DFT results

barium tritelluride in P-42_1m
functional: PBE
theoretical smallest direct gap: 0.824 eV